Computed values

Calculations on scandium at the titanium position (next to 4 Mo, 6 Si and 2 Ti) in MoWTi2Si4 (Pmm2, #25) (1/8 substitution) with DFT-PBEsol yield a ΔE_sub of 0.55 eV.

With DFT (LDA), we obtain for antimony at the molybdenum position in MoTiSeTe3 (P3m1, #156) (1/4 substitution) a calculated energy gap between occupied and unoccupied states of 0.000 eV.

With DFT-r2SCAN, we obtain for a (100)-oriented surface of PdCo (Pmmn, #59) (7.9 Å thin film) a mean density of states in a window of roughly ±0.2 eV centred on EF of 0.856 states/eV per atom, a spin polarisation of the electronic states near the Fermi level of -68.45 % and a max. atomic spin moment ms of 2.222 μ_B.

With DFT-PBE, we obtain for tantalum at the molybdenum position in a sheet of MoWTe4 (25% Ta substitution) (remark: doubtful: the average over energy may be far from the value at the Fermi level itself, and can even change the other way) a mean density of states in a window of roughly ±0.4 eV centred on EF of 0.285 states/eV per atom.

Calculations on a (010)-oriented surface of Ga3PSb2 (Imm2, #44) (19.0 Å thin film) with DFT-PBEsol yield an EA of 4.35 eV.

With MACE-MPA-0 (machine-learned potential), we obtain for a neutral hydrogen interstitial in tin dioxide (I-42d, #122) (in the oxygen-rich limit, using a cell of 24 atoms) a defect formation enthalpy ΔHf of -0.64 eV.

Calculations on a (110)-oriented surface of niobium nitride (I41md, #109) (6.1 Å thin film) with DFT-PBE (remark: doubtful: it includes the strain energy of another functional's geometry) yield a surface energy γ of 2.77 J/m².

Calculations on tin at the aluminum position (next to 3 As and 1 P) in Al3PAs2 (P3m1, #156) (8.33% Sn substitution) with DFT-PBEsol (remark: doubtful) yield a net spin magnetisation per cell of 0.164 μ_B and a max. atomic spin moment ms of 0.017 μ_B.

With DFT-r2SCAN, we obtain for SnCs2GeCl6 (P4/mmm, #123) (remark: doubtful: it includes the strain energy of another functional's geometry) a formation energy from the elements of -1.56 eV atom⁻¹.

Calculations on ZnMgGeSiO6 (R3, #146) with rigid-ion Morse (force field) yield a bulk modulus B0 of 199 GPa.

Calculations on the (11-20) surface of InAl2P3 (P3m1) (4.0 Å film) with DFT (LDA) (remark: doubtful: it includes the strain energy of another functional's geometry) yield a surface energy γ of 0.76 J/m².

With DFT-PBEsol, we obtain for a (110)-oriented surface of AlPdHf (F-43m, #216) (8.7 Å thin film) a work function of 3.97 eV.

Calculations on neutral antisite bismuth on the antimony sublattice (site 3 of 3) in BiSb7 (R3m, #160) (in the antimony-rich limit, using a cell of 32 atoms) with DFT-r2SCAN yield a defect formation enthalpy ΔHf of 0.01 eV.

In the lab, TiGe (orthorhombic, Pmm2) shows a density of 5.86 g/cm³. With DFT-PBE, we obtain for TiGe (P63/mmc, #194) a lattice constant a of 4.449 angstrom, a length of lattice vector c of 5.064 angstrom, a ρ_calc of 4.610 g cm⁻³, a mean nearest-neighbour distance of 2.532 angstrom and a minimum interatomic distance of 2.532 angstrom.

Calculations on neutral antisite indium on the gallium sublattice (site 3 of 5) in InGa5As6 (P3m1, #156) (36-atom cell, chemical potentials of the pure elements) with PET-OMat-S (machine-learned potential) yield a defect formation enthalpy ΔHf of 0.28 eV.

With DFT-PBE, we obtain for a neutral gallium-site vacancy (site 1 of 3) in Al3Ga3NAs5 (Pmm2, #25) (24-atom host supercell) (remark: doubtful: the moment doesn't fit the electron count, so bands are partly filled on this k-mesh) a net spin magnetisation per cell of 1.13 μ_B and a max. atomic spin moment ms of 0.377 μ_B.